Q: What does HSE06 give for KIn2 [Imma]?
A: The computed bandgap is 0.00 eV.